DFT results

crystal; symmetry; method; remark; me* [mₑ]
ordered Zr0.75Ti0.25SSe; Cm; vdW-DF-C09; doubtful: the gap is so narrow that the bands may be inverted; 0.76
Cs2SnBrI3; Immm; rMS-RPBEl; -; 0.16
CaSbO4; P-1; LDA; -; 0.79
ordered Mg0.5Zn0.25Cd0.25Te0.25Se0.75; Cm; PBEsol; -; 0.11